Relaxed structures from a DFT study of interstitial Zn at the P core of the Lomer edge dislocation in GaP (F-43m)

They can include metastable forms and reference structures, such as a clean host or a free molecule. Learned potentials proposed many of the starting structures, and made any amorphous part.

The defect in the dipole's cell (Ga280P280Zn), relaxed in r2SCAN:
561
Lattice="19.1433 -19.3605 -1.9294 19.1434 19.3605 1.9258 0 0 15.4207" pbc="T T T"
Ga 19.201 -17.256 0.01
P 17.372 -15.856 0
P 21.205 -15.894 0.001
Ga 19.655 -11.765 -0.001
Ga 23.493 -11.798 -0.001
Ga 15.907 -11.665 -0.001
Ga 12.144 -11.505 -0.001
P 25.49 -10.456 -0.002
P 21.591 -10.383 -0.002
P 10.204 -10.254 -0.001
P 14.074 -10.257 -0.001
P 17.818 -10.332 -0.001
Ga 8.288 -6.412 0
Ga 12.113 -6.412 -0.001
Ga 15.865 -6.308 -0.001
Ga 19.585 -6.219 -0.002
Ga 23.438 -6.21 -0.003
Ga 31.237 -6.226 -0.004
Ga 27.357 -6.146 -0.003
P 10.2 -5.158 -0.001
P 6.453 -5.019 0
P 13.949 -5.023 -0.001
P 17.651 -4.838 -0.002
P 21.461 -4.827 -0.002
P 25.341 -4.776 -0.003
P 33.261 -4.819 -0.003
P 29.318 -4.69 -0.003
Ga 8.995 -1.187 0
Ga 11.415 -1.19 -0.001
Ga 5.327 -0.784 0.001
Ga 15.087 -0.791 -0.002
Ga 1.477 -0.692 0.001
Ga 18.944 -0.715 -0.002
Ga 22.829 -0.671 -0.002
Ga 26.781 -0.578 -0.002
Ga 31.927 -0.587 -0.003
Ga 35.922 -0.584 -0.003
P 18.831 -18.585 1.948
Ga 17.586 -14.498 1.93
Ga 21.407 -14.533 1.931
P 23.413 -13.19 1.927
P 19.545 -13.13 1.927
P 15.837 -12.987 1.927
Ga 10.202 -8.962 1.927
Ga 14.063 -8.964 1.926
Ga 17.819 -8.992 1.926
Ga 21.593 -8.994 1.925
Ga 25.476 -9.027 1.927
P 8.267 -7.703 1.927
P 12.135 -7.702 1.926
P 15.942 -7.622 1.926
P 19.685 -7.587 1.926
P 23.524 -7.612 1.925
P 27.406 -7.574 1.929
Ga 10.203 -3.88 1.927
Ga 6.575 -3.712 1.928
Ga 13.834 -3.715 1.927
Ga 17.46 -3.482 1.926
Ga 21.28 -3.452 1.925
Ga 25.213 -3.377 1.924
Ga 29.324 -3.24 1.913
P 8.449 -2.425 1.927
P 11.96 -2.428 1.927
P 4.92 -2.12 1.93
P 15.492 -2.128 1.926
P 19.28 -2.065 1.926
P 23.139 -2.034 1.925
P 27.142 -1.934 1.924
P 31.514 -1.922 1.93
Ga 7.861 1.834 1.928
Ga 12.554 1.828 1.927
Ga 3.895 2.024 1.93
Ga 16.529 2.01 1.926
Ga 20.39 2.056 1.926
Ga 24.178 2.116 1.926
Ga 34.54 2.126 1.931
Ga 27.709 2.569 1.925
Ga 31.011 2.573 1.927
P 10.206 2.98 1.927
P 5.994 3.335 1.927
P 14.424 3.325 1.927
P 18.375 3.437 1.926
P 22.195 3.489 1.926
P 25.764 3.766 1.925
P 32.951 3.774 1.926
P 29.357 4.117 1.925
Ga 8.261 7.408 1.927
Ga 12.135 7.402 1.927
Ga 16.059 7.545 1.926
Ga 19.901 7.583 1.926
Ga 23.648 7.689 1.925
Ga 27.41 7.854 1.925
P 10.196 8.868 1.927
P 14.055 8.888 1.926
P 17.959 8.963 1.926
P 21.733 9.023 1.926
P 25.477 9.1 1.925
Ga 16.068 13.049 1.926
Ga 19.991 13.117 1.926
Ga 23.678 13.058 1.926
P 18.08 14.525 1.926
P 21.894 14.54 1.926
Zn 16.14 15.972 1.927
Ga 33.396 -3.382 1.985
P 35.556 -2.002 1.961
Ga 19.203 -17.259 3.871
P 17.377 -15.852 3.861
P 21.208 -15.888 3.865
Ga 19.656 -11.762 3.853
Ga 23.496 -11.793 3.853
Ga 15.907 -11.662 3.854
Ga 12.144 -11.505 3.854
P 25.493 -10.455 3.854
P 21.593 -10.381 3.853
P 10.204 -10.253 3.854
P 14.073 -10.256 3.854
P 17.818 -10.33 3.854
Ga 8.29 -6.413 3.855
Ga 12.114 -6.412 3.854
Ga 15.867 -6.308 3.854
Ga 19.588 -6.219 3.853
Ga 23.446 -6.208 3.853
Ga 31.298 -6.154 3.859
Ga 27.372 -6.132 3.853
P 10.202 -5.159 3.854
P 6.455 -5.021 3.855
P 13.951 -5.023 3.854
P 17.653 -4.838 3.854
P 21.465 -4.826 3.853
P 25.351 -4.773 3.853
P 33.325 -4.8 3.879
P 29.343 -4.663 3.851
Ga 8.995 -1.187 3.856
Ga 11.416 -1.19 3.855
Ga 5.327 -0.781 3.859
Ga 15.087 -0.791 3.854
Ga 1.487 -0.679 3.874
Ga 18.944 -0.715 3.854
Ga 22.831 -0.671 3.853
Ga 26.786 -0.578 3.853
Ga 31.946 -0.574 3.857
Ga 35.943 -0.615 3.901
P 7.428 0.519 3.856
P 12.987 0.513 3.854
P 3.533 0.686 3.862
P 16.894 0.664 3.854
P 20.771 0.711 3.853
P 24.659 0.782 3.853
P 34.065 0.792 3.856
P 28.241 1.287 3.852
P 30.486 1.292 3.855
Ga 10.204 4.445 3.855
Ga 6.151 4.717 3.856
Ga 14.261 4.707 3.854
Ga 18.162 4.802 3.854
Ga 21.977 4.849 3.854
Ga 25.662 5.09 3.852
Ga 33.046 5.097 3.854
Ga 29.353 5.366 3.852
P 8.245 5.965 3.856
P 12.163 5.959 3.855
P 16.15 6.151 3.854
P 20.015 6.216 3.854
P 23.723 6.363 3.853
P 27.419 6.57 3.852
P 31.284 6.573 3.853
Ga 10.181 10.296 3.867
Ga 14.044 10.304 3.865
Ga 17.952 10.346 3.857
Ga 21.729 10.362 3.855
Ga 25.483 10.395 3.852
P 16.001 11.71 3.877
P 23.602 11.739 3.852
P 12.103 11.751 3.873
P 19.855 11.765 3.86
Ga 18.326 15.938 3.908
Ga 22.095 15.891 3.862
P 20.291 17.332 3.871
P 18.794 -18.626 5.782
Ga 17.591 -14.489 5.782
Ga 21.418 -14.519 5.782
P 23.421 -13.181 5.782
P 19.55 -13.124 5.782
P 15.838 -12.984 5.782
Ga 10.204 -8.962 5.782
Ga 14.064 -8.964 5.782
Ga 17.821 -8.992 5.782
Ga 21.596 -8.993 5.781
Ga 25.483 -9.024 5.781
P 8.269 -7.703 5.782
P 12.137 -7.702 5.782
P 15.944 -7.622 5.782
P 19.688 -7.586 5.781
P 23.529 -7.611 5.781
P 27.416 -7.567 5.781
Ga 10.203 -3.88 5.782
Ga 6.572 -3.712 5.783
Ga 13.834 -3.715 5.782
Ga 17.462 -3.482 5.781
Ga 21.284 -3.452 5.781
Ga 25.223 -3.374 5.78
Ga 33.478 -3.37 5.792
Ga 29.352 -3.229 5.779
P 8.448 -2.426 5.782
P 11.959 -2.429 5.782
P 4.915 -2.123 5.783
P 15.493 -2.128 5.781
P 19.283 -2.065 5.781
P 23.144 -2.034 5.781
P 35.554 -2.027 5.788
P 27.154 -1.931 5.78
P 31.552 -1.928 5.78
Ga 7.861 1.834 5.784
Ga 12.554 1.828 5.782
Ga 3.896 2.03 5.79
Ga 16.53 2.009 5.781
Ga 20.391 2.056 5.781
Ga 24.179 2.116 5.781
Ga 34.545 2.126 5.78
Ga 27.708 2.571 5.778
Ga 31.011 2.576 5.78
P 10.207 2.98 5.783
P 5.996 3.337 5.785
P 14.425 3.325 5.782
P 18.375 3.436 5.782
P 22.195 3.489 5.781
P 25.763 3.767 5.78
P 32.954 3.774 5.781
P 29.357 4.119 5.78
Ga 8.261 7.404 5.787
Ga 12.136 7.398 5.787
Ga 16.062 7.544 5.783
Ga 19.902 7.582 5.782
Ga 23.65 7.688 5.781
Ga 27.41 7.854 5.78
P 10.195 8.859 5.792
P 14.056 8.882 5.79
P 17.962 8.962 5.785
P 21.736 9.021 5.782
P 25.478 9.1 5.78
Ga 16.101 13.145 5.784
Ga 19.964 13.139 5.787
Ga 23.682 13.054 5.781
P 18.086 14.532 5.796
P 21.895 14.525 5.783
Ga 19.202 -17.26 7.692
P 17.376 -15.852 7.702
P 21.208 -15.889 7.698
Ga 19.657 -11.761 7.71
Ga 23.498 -11.793 7.71
Ga 15.907 -11.662 7.71
Ga 12.145 -11.505 7.709
P 25.496 -10.452 7.709
P 21.594 -10.381 7.709
P 10.205 -10.253 7.71
P 14.074 -10.256 7.71
P 17.819 -10.33 7.71
Ga 8.29 -6.412 7.71
Ga 12.115 -6.412 7.71
Ga 15.868 -6.308 7.709
Ga 19.59 -6.219 7.709
Ga 23.449 -6.207 7.708
Ga 27.378 -6.13 7.708
Ga 31.318 -6.138 7.708
P 10.202 -5.159 7.71
P 6.455 -5.021 7.71
P 13.951 -5.023 7.71
P 17.654 -4.838 7.709
P 21.467 -4.826 7.709
P 25.355 -4.772 7.708
P 33.343 -4.781 7.707
P 29.351 -4.662 7.708
Ga 8.993 -1.188 7.71
Ga 11.415 -1.19 7.709
Ga 5.321 -0.785 7.711
Ga 15.088 -0.792 7.709
Ga 1.466 -0.701 7.711
Ga 18.945 -0.716 7.709
Ga 22.832 -0.671 7.708
Ga 35.872 -0.662 7.708
Ga 26.787 -0.577 7.708
Ga 31.928 -0.572 7.708
P 7.424 0.517 7.71
P 12.987 0.512 7.709
P 3.52 0.676 7.71
P 16.895 0.663 7.708
P 20.771 0.71 7.708
P 24.66 0.782 7.709
P 34.05 0.795 7.707
P 28.237 1.292 7.708
P 30.479 1.296 7.708
Ga 10.205 4.443 7.712
Ga 6.154 4.72 7.712
Ga 14.263 4.706 7.71
Ga 18.163 4.802 7.709
Ga 21.978 4.849 7.709
Ga 25.663 5.089 7.708
Ga 33.048 5.097 7.708
Ga 29.353 5.367 7.708
P 8.247 5.964 7.713
P 12.165 5.957 7.713
P 16.152 6.15 7.711
P 20.017 6.216 7.71
P 23.724 6.362 7.708
P 27.419 6.571 7.708
P 31.285 6.573 7.708
Ga 10.198 10.312 7.713
Ga 14.069 10.325 7.709
Ga 17.959 10.356 7.71
Ga 21.734 10.362 7.709
Ga 25.487 10.393 7.708
P 16.025 11.74 7.71
P 23.607 11.737 7.709
P 12.131 11.779 7.714
P 19.866 11.766 7.711
Ga 18.268 15.919 7.719
Ga 22.087 15.886 7.711
P 20.27 17.307 7.709
P 18.83 -18.586 9.616
Ga 17.586 -14.498 9.633
Ga 21.406 -14.534 9.631
P 23.413 -13.191 9.634
P 19.545 -13.13 9.635
P 15.837 -12.988 9.636
Ga 10.204 -8.963 9.638
Ga 14.064 -8.964 9.637
Ga 17.821 -8.992 9.637
Ga 21.596 -8.993 9.637
Ga 25.483 -9.024 9.636
P 8.269 -7.703 9.638
P 12.137 -7.702 9.637
P 15.943 -7.622 9.637
P 19.687 -7.586 9.637
P 23.529 -7.611 9.636
P 27.415 -7.567 9.635
Ga 10.203 -3.88 9.637
Ga 6.572 -3.712 9.637
Ga 13.834 -3.715 9.637
Ga 17.462 -3.482 9.636
Ga 21.284 -3.452 9.636
Ga 25.223 -3.374 9.636
Ga 33.478 -3.371 9.623
Ga 29.352 -3.229 9.636
P 8.447 -2.426 9.637
P 11.959 -2.429 9.637
P 4.914 -2.123 9.638
P 15.493 -2.128 9.636
P 19.283 -2.065 9.636
P 23.144 -2.034 9.636
P 35.553 -2.028 9.627
P 27.154 -1.931 9.636
P 31.552 -1.928 9.635
Ga 7.86 1.832 9.636
Ga 12.555 1.827 9.636
Ga 3.895 2.028 9.632
Ga 16.53 2.008 9.636
Ga 20.391 2.056 9.636
Ga 24.179 2.116 9.636
Ga 34.545 2.125 9.635
Ga 27.708 2.571 9.637
Ga 31.011 2.577 9.636
P 10.206 2.977 9.637
P 5.995 3.334 9.635
P 14.426 3.323 9.637
P 18.376 3.435 9.636
P 22.196 3.488 9.636
P 25.763 3.767 9.636
P 32.954 3.774 9.635
P 29.356 4.12 9.636
Ga 8.265 7.409 9.638
Ga 12.144 7.406 9.637
Ga 16.065 7.547 9.637
Ga 19.903 7.584 9.636
Ga 23.651 7.687 9.636
Ga 27.412 7.853 9.636
P 10.203 8.869 9.637
P 14.065 8.894 9.637
P 17.964 8.966 9.637
P 21.738 9.02 9.636
P 25.479 9.099 9.636
Ga 16.107 13.148 9.637
Ga 19.962 13.14 9.637
Ga 23.682 13.054 9.636
P 18.085 14.532 9.637
P 21.895 14.524 9.637
P 33.325 -4.801 11.536
Ga 1.486 -0.68 11.548
Ga 35.942 -0.615 11.513
Ga 19.2 -17.257 11.553
P 17.372 -15.856 11.563
P 21.205 -15.895 11.561
Ga 19.655 -11.765 11.563
Ga 23.492 -11.798 11.562
Ga 15.907 -11.665 11.564
Ga 12.144 -11.505 11.565
P 25.49 -10.458 11.561
P 21.591 -10.384 11.563
P 10.205 -10.253 11.565
P 14.074 -10.257 11.565
P 17.818 -10.332 11.564
Ga 8.29 -6.412 11.565
Ga 12.114 -6.412 11.565
Ga 15.867 -6.308 11.565
Ga 19.588 -6.219 11.564
Ga 23.445 -6.208 11.563
Ga 31.298 -6.154 11.556
Ga 27.372 -6.133 11.563
P 10.202 -5.159 11.565
P 6.454 -5.021 11.565
P 13.95 -5.022 11.565
P 17.653 -4.838 11.564
P 21.465 -4.826 11.564
P 25.351 -4.773 11.563
P 29.343 -4.663 11.564
Ga 8.995 -1.187 11.564
Ga 11.416 -1.19 11.565
Ga 5.327 -0.782 11.563
Ga 15.088 -0.791 11.564
Ga 18.945 -0.715 11.564
Ga 22.831 -0.671 11.564
Ga 26.786 -0.578 11.563
Ga 31.945 -0.574 11.558
P 7.427 0.518 11.565
P 12.987 0.513 11.564
P 3.532 0.685 11.56
P 16.894 0.664 11.564
P 20.771 0.71 11.564
P 24.659 0.782 11.564
P 34.064 0.791 11.559
P 28.241 1.288 11.563
P 30.485 1.293 11.561
Ga 10.204 4.442 11.562
Ga 6.15 4.715 11.563
Ga 14.263 4.706 11.563
Ga 18.163 4.802 11.564
Ga 21.978 4.849 11.564
Ga 25.662 5.089 11.564
Ga 33.046 5.097 11.562
Ga 29.353 5.366 11.564
P 8.244 5.961 11.562
P 12.164 5.956 11.561
P 16.152 6.15 11.563
P 20.016 6.216 11.563
P 23.724 6.362 11.564
P 27.419 6.571 11.564
P 31.284 6.574 11.563
Ga 10.198 10.312 11.562
Ga 14.068 10.325 11.564
Ga 17.959 10.356 11.564
Ga 21.734 10.362 11.563
Ga 25.487 10.394 11.564
P 16.024 11.74 11.563
P 23.607 11.737 11.563
P 12.13 11.778 11.559
P 19.866 11.766 11.562
Ga 18.268 15.918 11.555
Ga 22.087 15.886 11.563
P 20.269 17.307 11.564
Ga 33.395 -3.382 13.429
P 18.83 -18.589 13.492
Ga 17.587 -14.499 13.492
Ga 21.407 -14.534 13.491
P 23.413 -13.191 13.491
P 19.546 -13.131 13.492
P 15.838 -12.988 13.492
Ga 10.202 -8.962 13.493
Ga 14.063 -8.965 13.492
Ga 17.819 -8.993 13.492
Ga 21.592 -8.996 13.491
Ga 25.475 -9.029 13.489
P 8.266 -7.702 13.493
P 12.136 -7.702 13.492
P 15.942 -7.622 13.492
P 19.685 -7.587 13.491
P 23.524 -7.613 13.49
P 27.405 -7.575 13.487
Ga 10.203 -3.88 13.493
Ga 6.574 -3.712 13.492
Ga 13.834 -3.715 13.492
Ga 17.46 -3.482 13.491
Ga 21.28 -3.452 13.491
Ga 25.213 -3.377 13.492
Ga 29.323 -3.24 13.501
P 8.449 -2.425 13.492
P 11.96 -2.428 13.492
P 4.92 -2.12 13.492
P 15.492 -2.128 13.492
P 19.28 -2.065 13.492
P 23.139 -2.034 13.491
P 35.556 -2.003 13.453
P 27.141 -1.934 13.492
P 31.513 -1.922 13.485
Ga 7.861 1.833 13.492
Ga 12.554 1.828 13.492
Ga 3.894 2.024 13.492
Ga 16.529 2.009 13.491
Ga 20.391 2.056 13.491
Ga 24.178 2.116 13.491
Ga 34.54 2.126 13.484
Ga 27.709 2.569 13.491
Ga 31.011 2.573 13.49
P 10.206 2.98 13.492
P 5.994 3.334 13.493
P 14.425 3.325 13.492
P 18.375 3.436 13.492
P 22.195 3.489 13.492
P 25.764 3.766 13.491
P 32.951 3.774 13.489
P 29.357 4.117 13.491
Ga 8.259 7.403 13.487
Ga 12.136 7.397 13.486
Ga 16.061 7.544 13.49
Ga 19.902 7.582 13.491
Ga 23.65 7.688 13.491
Ga 27.41 7.854 13.492
P 10.193 8.858 13.482
P 14.055 8.882 13.483
P 17.962 8.962 13.488
P 21.736 9.021 13.49
P 25.478 9.1 13.492
Ga 16.1 13.144 13.49
Ga 19.964 13.139 13.486
Ga 23.681 13.054 13.491
P 18.085 14.532 13.477
P 21.895 14.525 13.491
P 7.427 0.519 15.421
P 12.986 0.513 15.42
P 3.527 0.678 15.421
P 16.893 0.664 15.419
P 20.77 0.711 15.419
P 24.657 0.782 15.419
P 34.045 0.798 15.418
P 28.239 1.287 15.418
P 30.483 1.29 15.418
Ga 10.204 4.445 15.42
Ga 6.151 4.717 15.42
Ga 14.261 4.707 15.419
Ga 18.162 4.802 15.419
Ga 21.977 4.849 15.419
Ga 25.662 5.089 15.419
Ga 33.047 5.095 15.418
Ga 29.353 5.365 15.418
P 8.245 5.965 15.419
P 12.163 5.959 15.419
P 16.15 6.151 15.419
P 20.015 6.216 15.419
P 23.723 6.363 15.419
P 27.419 6.57 15.419
P 31.285 6.572 15.418
Ga 10.181 10.296 15.407
Ga 14.043 10.304 15.409
Ga 17.952 10.345 15.416
Ga 21.729 10.362 15.417
Ga 25.483 10.395 15.42
P 16.001 11.709 15.396
P 23.602 11.739 15.42
P 12.103 11.751 15.4
P 19.855 11.765 15.413
Ga 18.326 15.937 15.365
Ga 22.095 15.891 15.412
P 20.291 17.331 15.403
